Calculated properties

## tetragonal BiOCl in P4/ncc, scheme: MBD-FI, parts: layers
HSE06 without dispersion (on r2SCAN+rVV10's structures) results
E_exf (HSE06, no dispersion): -2.5 meV/Å²

## BiAsO3 in Pna21, scheme: MBD-FI, parts: layers
HSE06 without dispersion (on r2SCAN+D4's structures) results
E_exf (HSE06, no dispersion): -0.4 meV/Å²

## triclinic ZrMo₈O₂₆ in P1̄, scheme: MBD-FI, parts: layers
the tool for HSE06 with many-body dispersion results
E_exf (HSE06, no dispersion): 10.7 meV/Å²